DFT results

crystal, space group, case, method, remark, result
InAlO3, "R3c, rhombohedral", -, DFT-r2SCAN, -, effective mass of electrons 0.31 m₀
SnGeS4, P3m1, -, PET-MAD-S 1.6+D3(BJ) (machine-learned potential), -, volume 21 Å³/atom
Ta6AlGeC4, "P-6m2, hexagonal", -, PET-OMAD-S (machine-learned potential), without LO-TO splitting, ω_max(Γ) 646 cm^-1
TiWAs2, "Imm2, orthorhombic", "+1% biaxial strain in (010), no Poisson relaxation", DFT-PBEsol, -, frequency of the lowest Γ-point optical mode (negative values denote imaginary frequencies) 136.4 cm^-1